First-principles data

Within BEEF-vdW, the (100) surface of Ba8Mg (I4/mmm) (14.2 Å film) is found to have a density of states within about 0.2 eV of the Fermi level of 1.611 states/eV per atom.
LiAgAl2Se4 (I-4) was studied in PBEsol, where its bulk modulus equals 49 GPa.